First-principles data

monoclinic Ag$_{4}$Y$_{4}$SeS$_{3}$Te$_{4}$ [Cm]
functional: r2SCAN meta-GGA
average nearest-neighbor distance around Se (CN = 7): 3.037 angstrom
average nearest-neighbor distance around S (CN = 7): 2.999 angstrom